DFT results

| Crystal | Space group | Case | Functional | Volume per atom [A^3/atom] |
|---|---|---|---|---|
| B2 Co9 Ge4 | I4̄2m | uniaxial strain ∥ [001]: +1.5% | r²SCAN | 10.8 |